BEEF-vdW predicts that HRhS2 [Pmn21] (+2% biaxial strain in the (010) plane) (remark: without LO-TO splitting) has a highest phonon wavenumber at q = 0 (without LO–TO splitting) of 2585 cm^-1.